Relaxed structures from a DFT study of Ru at the coincidence interface of Mo(110) with N-terminated WC-type TaN(0001)

They can include metastable forms and reference structures, such as a clean host or a free molecule. Learned potentials proposed many of the starting structures, and made any amorphous part.

A periodic cell (Mo88N56RuTa42), relaxed in r2SCAN with the first 43 atoms held:
187
Lattice="0 7.7175 0 -13.6428 0 0 0.6107 1.8029 22.695" pbc="T T T"
Ta -2.503 2.002 19.205
Ta -5.38 2.527 19.199
Ta -0.578 4.255 19.222
Ta -3.467 4.739 19.202
Ta -6.343 5.292 19.223
Ta -1.54 6.986 19.209
Ta -4.421 7.488 19.194
Ta -7.311 8.058 19.226
Ta 0.396 9.234 19.241
Ta -8.296 3.112 19.259
Ta -11.268 3.704 19.316
Ta -9.288 5.874 19.284
Ta -12.262 6.477 19.276
Ta -10.272 8.638 19.3
N -6.949 1.996 20.497
N -7.91 4.771 20.52
N -5.987 6.945 20.514
N -8.869 7.511 20.513
N -9.873 2.564 20.58
N -13.005 3.226 20.629
N -2.207 3.646 20.614
N -5.044 4.138 20.58
N -0.305 5.943 20.621
N -3.147 6.373 20.606
N -12.034 8.201 20.637
N -1.248 8.647 20.626
N -4.09 9.1 20.596
N -10.993 5.407 20.696
Mo -2.553 1.939 22.058
Mo -5.4 2.187 22.071
Mo -0.736 4.326 22.074
Mo -3.5 4.634 22.053
Mo -12.505 6.724 22.143
Mo -1.613 6.983 22.061
Mo -4.436 7.294 22.051
Mo 0.211 9.377 22.099
Mo -10.798 1.793 22.237
Mo -8.129 2.03 22.219
Mo -9.119 4.539 22.16
Mo -6.352 4.677 22.176
Mo -9.86 7.12 22.222
Mo -7.203 7.239 22.205
Mo -11.783 4.179 22.285
Mo -2.374 1.406 1.631
Mo -7.853 1.483 1.625
Mo -5.091 1.483 1.612
Mo -3.271 4.011 1.612
Mo -6.008 4.059 1.607
Mo -1.46 6.511 1.645
Mo -6.916 6.633 1.629
Mo -4.181 6.61 1.6
Mo -11.492 3.928 1.748
Mo -0.553 3.909 1.679
Mo -8.779 4.027 1.659
Mo -12.414 6.471 1.736
Mo -9.675 6.576 1.738
Mo -13.319 1.315 1.759
Mo -10.586 1.393 1.763
Mo -9.649 2.69 3.939
Mo -6.924 2.743 3.888
Mo -1.494 2.731 3.914
Mo -4.207 2.753 3.869
Mo -13.314 5.273 3.941
Mo -7.826 5.29 3.904
Mo -5.11 5.327 3.868
Mo -2.392 5.309 3.882
Mo -8.737 7.851 3.928
Mo -6.02 7.896 3.86
Mo -3.305 7.89 3.881
Mo -0.586 7.86 3.937
Mo -12.406 2.695 3.967
Mo -10.561 5.26 3.951
Mo -11.484 7.831 3.969
Mo -7.824 1.401 6.133
Mo -5.119 1.432 6.097
Mo -2.398 1.466 6.121
Mo -8.733 3.966 6.144
Mo -6.004 3.984 6.103
Mo -3.287 4.041 6.082
Mo -9.658 6.541 6.144
Mo -6.919 6.555 6.103
Mo -4.205 6.589 6.1
Mo -1.487 6.607 6.138
Mo -13.316 1.441 6.167
Mo -10.574 1.401 6.154
Mo -11.491 3.986 6.162
Mo -0.587 4.024 6.16
Mo -12.405 6.568 6.169
Mo -9.67 2.608 8.348
Ru -4.156 2.761 8.254
Mo -7.847 5.18 8.331
Mo -5.12 5.294 8.31
Mo -8.755 7.753 8.331
Mo -6.021 7.815 8.348
Mo -3.298 7.965 8.338
Mo -6.934 2.626 8.403
Mo -12.364 2.683 8.409
Mo -1.469 2.819 8.398
Mo -10.547 5.191 8.376
Mo -13.286 5.305 8.417
Mo -2.401 5.387 8.372
Mo -11.456 7.788 8.399
Mo -0.571 7.921 8.41
Mo -10.272 1.032 10.637
Mo -13.178 1.42 10.628
Mo -2.461 1.789 10.59
Mo -5.329 2.562 10.595
Mo -8.345 3.245 10.635
Mo -11.25 3.749 10.64
Mo -0.495 4.099 10.614
Mo -3.422 4.574 10.63
Mo -6.357 5.378 10.635
Mo -9.31 6.019 10.639
Mo -12.21 6.448 10.638
Mo -1.465 6.782 10.607
Mo -4.375 7.375 10.637
Mo -7.35 8.176 10.647
N -4.123 1.396 12.007
N -2.135 3.591 12.033
N -5.115 4.203 12.03
N -3.115 6.333 12.022
N -1.168 8.564 12.038
N -7.057 2.072 12.057
N -9.959 2.636 12.066
N -12.86 3.107 12.062
N -8.037 4.844 12.062
N -10.921 5.379 12.065
N -0.188 5.832 12.057
N -6.093 7.001 12.051
N -8.996 7.609 12.067
N -11.889 8.104 12.063
Ta -2.487 1.969 13.435
Ta -5.419 2.553 13.44
Ta -3.464 4.726 13.442
Ta -1.507 6.938 13.447
Ta -4.44 7.496 13.442
Ta -13.203 1.454 13.464
Ta -8.342 3.151 13.47
Ta -11.257 3.691 13.479
Ta -0.533 4.194 13.457
Ta -6.397 5.332 13.456
Ta -9.314 5.911 13.478
Ta -12.229 6.433 13.474
Ta -7.37 8.105 13.465
Ta -10.287 8.664 13.48
N -4.11 1.443 14.877
N -7.038 2.023 14.906
N -9.963 2.587 14.932
N -12.875 3.117 14.917
N -2.158 3.644 14.884
N -5.088 4.206 14.886
N -8.015 4.787 14.919
N -10.933 5.338 14.933
N -0.206 5.864 14.905
N -3.133 6.399 14.881
N -6.063 6.973 14.897
N -8.991 7.547 14.927
N -11.904 8.088 14.926
N -1.183 8.613 14.891
Ta -2.485 1.999 16.321
Ta -5.41 2.551 16.324
Ta -0.536 4.218 16.343
Ta -3.46 4.752 16.32
Ta -6.386 5.313 16.339
Ta -1.511 6.967 16.331
Ta -4.434 7.508 16.319
Ta -7.361 8.076 16.349
Ta 0.437 1.469 16.357
Ta -8.337 3.121 16.365
Ta -11.259 3.681 16.389
Ta -9.312 5.882 16.379
Ta -12.232 6.435 16.374
Ta -10.286 8.642 16.384
N -4.101 1.439 17.746
N -3.132 6.403 17.75
N -7.024 2.005 17.766
N -9.961 2.575 17.826
N -12.886 3.143 17.805
N -2.164 3.658 17.76
N -5.074 4.196 17.754
N -8.004 4.769 17.788
N -10.942 5.337 17.837
N -0.218 5.89 17.786
N -6.045 6.955 17.756
N -8.985 7.527 17.802
N -11.915 8.102 17.817
N -1.192 8.633 17.77

A periodic cell (Mo88N56RuTa42), relaxed in r2SCAN with the first 43 atoms held:
187
Lattice="0 7.7175 0 -13.6428 0 0 0.6107 1.8029 22.695" pbc="T T T"
Ta -2.503 2.002 19.205
Ta -5.38 2.527 19.199
Ta -0.578 4.255 19.222
Ta -3.467 4.739 19.202
Ta -6.343 5.292 19.223
Ta -1.54 6.986 19.209
Ta -4.421 7.488 19.194
Ta -7.311 8.058 19.226
Ta 0.396 9.234 19.241
Ta -8.296 3.112 19.259
Ta -11.268 3.704 19.316
Ta -9.288 5.874 19.284
Ta -12.262 6.477 19.276
Ta -10.272 8.638 19.3
N -6.949 1.996 20.497
N -7.91 4.771 20.52
N -5.987 6.945 20.514
N -8.869 7.511 20.513
N -9.873 2.564 20.58
N -13.005 3.226 20.629
N -2.207 3.646 20.614
N -5.044 4.138 20.58
N -0.305 5.943 20.621
N -3.147 6.373 20.606
N -12.034 8.201 20.637
N -1.248 8.647 20.626
N -4.09 9.1 20.596
N -10.993 5.407 20.696
Mo -2.553 1.939 22.058
Mo -5.4 2.187 22.071
Mo -0.736 4.326 22.074
Mo -3.5 4.634 22.053
Mo -12.505 6.724 22.143
Mo -1.613 6.983 22.061
Mo -4.436 7.294 22.051
Mo 0.211 9.377 22.099
Mo -10.798 1.793 22.237
Mo -8.129 2.03 22.219
Mo -9.119 4.539 22.16
Mo -6.352 4.677 22.176
Mo -9.86 7.12 22.222
Mo -7.203 7.239 22.205
Mo -11.783 4.179 22.285
Mo -2.381 1.418 1.636
Mo -7.855 1.493 1.626
Mo -5.092 1.494 1.608
Mo -3.276 4.024 1.611
Mo -6.01 4.068 1.606
Mo -1.459 6.52 1.639
Mo -6.92 6.642 1.626
Mo -4.185 6.621 1.603
Mo -11.497 3.937 1.748
Mo -0.56 3.92 1.682
Mo -8.784 4.035 1.655
Mo -12.417 6.479 1.737
Mo -9.678 6.587 1.738
Mo -13.323 1.327 1.759
Mo -10.59 1.401 1.764
Mo -9.654 2.714 3.935
Mo -6.934 2.764 3.871
Mo -4.219 2.78 3.869
Mo -1.502 2.753 3.919
Mo -13.32 5.293 3.943
Mo -7.83 5.316 3.902
Mo -2.403 5.331 3.893
Mo -5.116 5.355 3.873
Mo -8.739 7.868 3.932
Mo -6.024 7.925 3.868
Mo -3.301 7.911 3.871
Mo -0.588 7.876 3.933
Mo -12.412 2.712 3.968
Mo -10.568 5.279 3.95
Mo -11.485 7.851 3.97
Mo -7.833 1.439 6.119
Mo -5.12 1.473 6.092
Mo -2.401 1.498 6.121
Mo -8.743 4.001 6.143
Mo -6.03 4.032 6.098
Mo -3.308 4.072 6.111
Mo -9.654 6.568 6.147
Mo -6.916 6.587 6.117
Mo -4.205 6.641 6.077
Mo -1.5 6.633 6.142
Mo -10.583 1.429 6.154
Mo -13.323 1.464 6.17
Mo -11.495 4.009 6.16
Mo -0.592 4.054 6.16
Mo -12.413 6.595 6.167
Mo -9.663 2.647 8.344
Mo -4.216 2.851 8.312
Ru -5.086 5.376 8.253
Mo -8.762 7.79 8.332
Mo -6.047 7.889 8.337
Mo -3.315 8.008 8.342
Mo -12.376 2.708 8.411
Mo -6.934 2.693 8.36
Mo -1.493 2.845 8.401
Mo -10.576 5.225 8.366
Mo -7.857 5.228 8.373
Mo -13.287 5.327 8.412
Mo -2.394 5.449 8.382
Mo -11.458 7.818 8.392
Mo -0.569 7.949 8.415
Mo -10.265 1.03 10.637
Mo -13.166 1.427 10.632
Mo -2.43 1.768 10.604
Mo -5.334 2.451 10.645
Mo -8.321 3.217 10.647
Mo -11.233 3.746 10.636
Mo -0.494 4.112 10.62
Mo -3.43 4.508 10.594
Mo -6.314 5.328 10.6
Mo -9.303 5.992 10.634
Mo -12.211 6.454 10.638
Mo -1.46 6.788 10.604
Mo -4.374 7.346 10.632
Mo -7.333 8.14 10.643
N -4.093 1.361 12.017
N -2.134 3.573 12.03
N -5.099 4.155 12.021
N -3.105 6.321 12.023
N -6.088 6.963 12.037
N -7.063 2.04 12.061
N -9.953 2.628 12.068
N -12.852 3.105 12.06
N -8.019 4.825 12.062
N -10.916 5.368 12.063
N -0.182 5.825 12.057
N -8.994 7.588 12.064
N -11.88 8.102 12.063
N -1.152 8.555 12.05
Ta -2.477 1.955 13.441
Ta -5.411 2.53 13.449
Ta -3.457 4.709 13.433
Ta -6.388 5.307 13.447
Ta -1.501 6.926 13.448
Ta -4.433 7.471 13.442
Ta -13.195 1.447 13.467
Ta -8.336 3.137 13.473
Ta -11.251 3.684 13.479
Ta -0.527 4.185 13.456
Ta -9.307 5.896 13.475
Ta -12.222 6.425 13.473
Ta -7.365 8.083 13.463
Ta -10.279 8.652 13.48
N -4.104 1.427 14.88
N -7.034 2.008 14.907
N -9.958 2.577 14.933
N -12.87 3.111 14.918
N -2.153 3.635 14.884
N -5.082 4.192 14.883
N -8.009 4.775 14.917
N -10.928 5.33 14.932
N -0.201 5.856 14.906
N -3.128 6.386 14.879
N -6.058 6.956 14.893
N -8.985 7.535 14.926
N -11.898 8.08 14.926
N -1.176 8.603 14.894
Ta -2.482 1.992 16.323
Ta -5.406 2.541 16.325
Ta -0.533 4.212 16.343
Ta -3.456 4.743 16.319
Ta -6.382 5.303 16.337
Ta -1.507 6.96 16.331
Ta -4.43 7.498 16.319
Ta -7.358 8.066 16.348
Ta 0.441 1.464 16.358
Ta -8.333 3.113 16.366
Ta -11.255 3.675 16.389
Ta -9.308 5.874 16.378
Ta -12.228 6.429 16.374
Ta -10.282 8.635 16.384
N -4.099 1.434 17.747
N -3.131 6.399 17.749
N -7.022 2 17.766
N -9.959 2.571 17.826
N -12.884 3.14 17.806
N -2.163 3.654 17.76
N -5.072 4.191 17.753
N -8.002 4.764 17.787
N -10.939 5.333 17.837
N -0.216 5.887 17.786
N -6.044 6.95 17.755
N -8.982 7.523 17.802
N -11.913 8.099 17.817
N -1.19 8.629 17.771

A periodic cell (Mo88N56RuTa42), relaxed in r2SCAN with the first 43 atoms held:
187
Lattice="0 7.7175 0 -13.6428 0 0 0.6107 1.8029 22.695" pbc="T T T"
Ta -2.503 2.002 19.205
Ta -5.38 2.527 19.199
Ta -0.578 4.255 19.222
Ta -3.467 4.739 19.202
Ta -6.343 5.292 19.223
Ta -1.54 6.986 19.209
Ta -4.421 7.488 19.194
Ta -7.311 8.058 19.226
Ta 0.396 9.234 19.241
Ta -8.296 3.112 19.259
Ta -11.268 3.704 19.316
Ta -9.288 5.874 19.284
Ta -12.262 6.477 19.276
Ta -10.272 8.638 19.3
N -6.949 1.996 20.497
N -7.91 4.771 20.52
N -5.987 6.945 20.514
N -8.869 7.511 20.513
N -9.873 2.564 20.58
N -13.005 3.226 20.629
N -2.207 3.646 20.614
N -5.044 4.138 20.58
N -0.305 5.943 20.621
N -3.147 6.373 20.606
N -12.034 8.201 20.637
N -1.248 8.647 20.626
N -4.09 9.1 20.596
N -10.993 5.407 20.696
Mo -2.553 1.939 22.058
Mo -5.4 2.187 22.071
Mo -0.736 4.326 22.074
Mo -3.5 4.634 22.053
Mo -12.505 6.724 22.143
Mo -1.613 6.983 22.061
Mo -4.436 7.294 22.051
Mo 0.211 9.377 22.099
Mo -10.798 1.793 22.237
Mo -8.129 2.03 22.219
Mo -9.119 4.539 22.16
Mo -6.352 4.677 22.176
Mo -9.86 7.12 22.222
Mo -7.203 7.239 22.205
Mo -11.783 4.179 22.285
Mo -2.368 1.389 1.627
Mo -7.85 1.472 1.627
Mo -5.09 1.471 1.613
Mo -6.004 4.049 1.606
Mo -3.27 3.998 1.611
Mo -1.455 6.493 1.643
Mo -6.913 6.622 1.628
Mo -4.182 6.6 1.602
Mo -11.487 3.914 1.746
Mo -0.553 3.895 1.68
Mo -8.776 4.016 1.661
Mo -12.41 6.456 1.735
Mo -9.674 6.565 1.737
Mo -13.314 1.301 1.756
Mo -10.583 1.38 1.764
Mo -9.643 2.663 3.946
Mo -6.922 2.712 3.889
Mo -4.203 2.724 3.854
Mo -1.487 2.702 3.906
Mo -13.307 5.245 3.939
Mo -7.828 5.263 3.894
Mo -5.112 5.3 3.872
Mo -2.394 5.283 3.886
Mo -8.731 7.82 3.938
Mo -0.576 7.832 3.926
Mo -6.019 7.87 3.876
Mo -3.3 7.86 3.878
Mo -12.397 2.671 3.966
Mo -10.557 5.238 3.954
Mo -11.478 7.808 3.97
Mo -7.816 1.355 6.144
Mo -5.119 1.381 6.095
Mo -2.38 1.416 6.105
Mo -8.734 3.933 6.145
Mo -6.014 3.951 6.085
Mo -3.291 3.976 6.099
Mo -9.65 6.505 6.15
Mo -6.92 6.513 6.124
Mo -4.208 6.547 6.099
Mo -1.474 6.561 6.12
Mo -13.306 1.409 6.167
Mo -10.564 1.368 6.162
Mo -11.483 3.956 6.169
Mo -0.573 3.99 6.15
Mo -12.395 6.538 6.17
Mo -4.2 2.682 8.289
Mo -7.826 5.14 8.332
Mo -5.101 5.166 8.333
Mo -3.261 7.904 8.289
Mo -9.631 2.565 8.361
Mo -6.933 2.551 8.358
Mo -12.351 2.667 8.415
Mo -1.467 2.784 8.39
Mo -10.531 5.161 8.387
Mo -13.277 5.285 8.417
Mo -2.382 5.356 8.351
Mo -8.746 7.7 8.351
Ru -6.004 7.671 8.393
Mo -11.449 7.766 8.406
Mo -0.545 7.902 8.405
Mo -10.284 1.043 10.639
Mo -13.177 1.421 10.628
Mo -2.454 1.816 10.614
Mo -5.373 2.634 10.635
Mo -8.35 3.285 10.638
Mo -11.247 3.755 10.641
Mo -0.498 4.106 10.617
Mo -3.405 4.621 10.629
Mo -6.385 5.43 10.642
Mo -9.313 6.031 10.637
Mo -12.213 6.45 10.637
Mo -1.476 6.805 10.609
Mo -4.373 7.498 10.608
Mo -7.378 8.244 10.607
N -4.131 1.448 12.016
N -2.145 3.607 12.026
N -5.123 4.254 12.041
N -3.14 6.371 12.002
N -1.168 8.579 12.039
N -7.075 2.103 12.054
N -9.961 2.655 12.065
N -12.864 3.119 12.063
N -8.037 4.874 12.063
N -10.927 5.388 12.069
N -0.195 5.844 12.052
N -6.103 7.037 12.054
N -8.995 7.632 12.06
N -11.894 8.112 12.065
Ta -2.493 1.988 13.441
Ta -5.428 2.585 13.447
Ta -3.468 4.753 13.441
Ta -1.516 6.953 13.446
Ta -4.449 7.525 13.435
Ta -13.207 1.467 13.466
Ta -8.348 3.174 13.473
Ta -11.262 3.705 13.481
Ta -0.538 4.208 13.457
Ta -6.403 5.362 13.457
Ta -9.321 5.932 13.478
Ta -12.234 6.445 13.474
Ta -7.375 8.129 13.455
Ta -10.291 8.679 13.48
N -4.116 1.461 14.879
N -7.044 2.041 14.906
N -9.967 2.6 14.933
N -12.879 3.129 14.917
N -2.162 3.66 14.884
N -5.092 4.227 14.889
N -8.02 4.805 14.919
N -10.938 5.349 14.933
N -0.211 5.876 14.904
N -3.139 6.417 14.878
N -6.067 6.994 14.895
N -8.994 7.563 14.925
N -11.908 8.098 14.925
N -1.187 8.625 14.891
Ta -2.488 2.01 16.323
Ta -5.413 2.564 16.325
Ta -0.539 4.227 16.343
Ta -3.463 4.763 16.32
Ta -6.389 5.326 16.339
Ta -1.514 6.976 16.33
Ta -4.437 7.52 16.317
Ta -7.365 8.088 16.347
Ta 0.435 1.477 16.357
Ta -8.34 3.132 16.366
Ta -11.262 3.69 16.389
Ta -9.315 5.892 16.378
Ta -12.235 6.443 16.374
Ta -10.289 8.651 16.384
N -4.103 1.445 17.746
N -3.134 6.409 17.749
N -7.026 2.011 17.767
N -9.963 2.58 17.827
N -12.888 3.147 17.805
N -2.166 3.663 17.76
N -5.076 4.202 17.754
N -8.005 4.775 17.788
N -10.943 5.341 17.837
N -0.22 5.894 17.786
N -6.047 6.962 17.755
N -8.986 7.533 17.802
N -11.917 8.106 17.818
N -1.193 8.637 17.77

A periodic cell (Mo88N56RuTa42), relaxed in r2SCAN with the first 43 atoms held:
187
Lattice="0 7.7175 0 -13.6428 0 0 0.6107 1.8029 22.695" pbc="T T T"
Ta -2.503 2.002 19.205
Ta -5.38 2.527 19.199
Ta -0.578 4.255 19.222
Ta -3.467 4.739 19.202
Ta -6.343 5.292 19.223
Ta -1.54 6.986 19.209
Ta -4.421 7.488 19.194
Ta -7.311 8.058 19.226
Ta 0.396 9.234 19.241
Ta -8.296 3.112 19.259
Ta -11.268 3.704 19.316
Ta -9.288 5.874 19.284
Ta -12.262 6.477 19.276
Ta -10.272 8.638 19.3
N -6.949 1.996 20.497
N -7.91 4.771 20.52
N -5.987 6.945 20.514
N -8.869 7.511 20.513
N -9.873 2.564 20.58
N -13.005 3.226 20.629
N -2.207 3.646 20.614
N -5.044 4.138 20.58
N -0.305 5.943 20.621
N -3.147 6.373 20.606
N -12.034 8.201 20.637
N -1.248 8.647 20.626
N -4.09 9.1 20.596
N -10.993 5.407 20.696
Mo -2.553 1.939 22.058
Mo -5.4 2.187 22.071
Mo -0.736 4.326 22.074
Mo -3.5 4.634 22.053
Mo -12.505 6.724 22.143
Mo -1.613 6.983 22.061
Mo -4.436 7.294 22.051
Mo 0.211 9.377 22.099
Mo -10.798 1.793 22.237
Mo -8.129 2.03 22.219
Mo -9.119 4.539 22.16
Mo -6.352 4.677 22.176
Mo -9.86 7.12 22.222
Mo -7.203 7.239 22.205
Mo -11.783 4.179 22.285
Mo -2.38 1.412 1.631
Mo -7.858 1.49 1.624
Mo -5.097 1.492 1.611
Mo -3.278 4.02 1.611
Mo -6.014 4.067 1.605
Mo -1.463 6.517 1.642
Mo -6.922 6.641 1.625
Mo -4.19 6.619 1.602
Mo -11.499 3.936 1.748
Mo -0.562 3.918 1.678
Mo -8.786 4.035 1.657
Mo -12.421 6.478 1.735
Mo -9.683 6.587 1.737
Mo -13.325 1.325 1.758
Mo -10.592 1.403 1.761
Mo -9.66 2.709 3.937
Mo -1.501 2.744 3.913
Mo -6.942 2.765 3.88
Mo -4.218 2.769 3.859
Mo -13.324 5.29 3.943
Mo -7.844 5.314 3.896
Mo -5.12 5.346 3.864
Mo -2.405 5.322 3.886
Mo -8.75 7.869 3.923
Mo -6.031 7.92 3.867
Mo -3.308 7.903 3.875
Mo -0.593 7.873 3.93
Mo -12.415 2.711 3.964
Mo -10.574 5.278 3.95
Mo -11.493 7.848 3.969
Mo -10.586 1.438 6.143
Mo -7.844 1.427 6.123
Mo -5.13 1.459 6.083
Mo -2.404 1.481 6.114
Mo -8.765 4.006 6.148
Mo -6.039 4.017 6.077
Mo -0.597 4.041 6.147
Mo -3.303 4.052 6.098
Mo -9.678 6.571 6.15
Mo -6.94 6.583 6.096
Mo -4.216 6.614 6.091
Mo -1.497 6.627 6.137
Mo -13.329 1.464 6.169
Mo -11.506 4.018 6.168
Mo -12.421 6.598 6.169
Mo -9.678 2.639 8.348
Mo -4.208 2.823 8.29
Mo -7.874 5.213 8.344
Mo -5.123 5.328 8.292
Mo -8.795 7.778 8.332
Mo -6.055 7.832 8.339
Mo -3.308 8.009 8.337
Mo -12.38 2.73 8.408
Mo -6.965 2.656 8.363
Mo -1.481 2.856 8.402
Mo -10.596 5.242 8.41
Mo -13.306 5.353 8.418
Mo -2.393 5.44 8.37
Mo -11.487 7.837 8.403
Mo -0.579 7.969 8.422
Mo -10.278 1.01 10.64
Mo -13.147 1.448 10.639
Mo -2.427 1.799 10.609
Mo -5.333 2.498 10.631
Mo -11.197 3.736 10.647
Mo -0.474 4.142 10.619
Mo -3.389 4.568 10.622
Mo -6.325 5.347 10.635
Mo -9.285 5.953 10.646
Mo -1.461 6.808 10.624
Mo -4.37 7.36 10.633
Mo -8.316 3.212 10.655
Ru -12.166 6.422 10.659
Mo -7.342 8.149 10.651
N -4.097 1.379 12.012
N -2.12 3.579 12.035
N -5.091 4.177 12.022
N -3.103 6.331 12.018
N -6.082 6.979 12.047
N -1.145 8.561 12.043
N -7.056 2.046 12.063
N -9.946 2.619 12.067
N -12.849 3.112 12.061
N -8.021 4.824 12.07
N -10.891 5.349 12.053
N -0.207 5.823 12.068
N -8.992 7.585 12.068
N -11.868 8.126 12.066
Ta -2.475 1.961 13.442
Ta -5.407 2.539 13.449
Ta -3.454 4.715 13.44
Ta -1.495 6.932 13.45
Ta -4.43 7.483 13.444
Ta -13.19 1.448 13.465
Ta -8.331 3.136 13.477
Ta -11.247 3.684 13.48
Ta -0.521 4.187 13.458
Ta -6.385 5.316 13.458
Ta -9.303 5.899 13.481
Ta -12.219 6.427 13.458
Ta -7.362 8.087 13.469
Ta -10.275 8.651 13.48
N -4.102 1.434 14.881
N -7.03 2.011 14.908
N -9.955 2.578 14.934
N -12.866 3.113 14.921
N -2.149 3.639 14.886
N -5.079 4.196 14.886
N -8.007 4.776 14.921
N -10.93 5.334 14.928
N -0.194 5.861 14.902
N -3.125 6.392 14.881
N -6.055 6.962 14.898
N -8.983 7.537 14.931
N -11.897 8.078 14.922
N -1.172 8.607 14.897
Ta -2.479 1.995 16.324
Ta -5.404 2.544 16.326
Ta -0.53 4.215 16.344
Ta -3.454 4.747 16.321
Ta -6.38 5.306 16.34
Ta -1.504 6.963 16.331
Ta -4.428 7.502 16.32
Ta -13.2 1.465 16.357
Ta -8.332 3.115 16.368
Ta -11.254 3.676 16.388
Ta -9.308 5.876 16.379
Ta -12.227 6.43 16.371
Ta -7.356 8.068 16.351
Ta -10.281 8.635 16.384
N -4.098 1.436 17.747
N -7.021 2.001 17.767
N -9.959 2.572 17.826
N -12.883 3.141 17.806
N -2.161 3.656 17.76
N -5.071 4.193 17.755
N -8.001 4.765 17.788
N -10.939 5.334 17.837
N -0.214 5.888 17.786
N -3.129 6.4 17.75
N -6.042 6.951 17.756
N -8.982 7.524 17.802
N -11.912 8.099 17.817
N -1.189 8.631 17.771
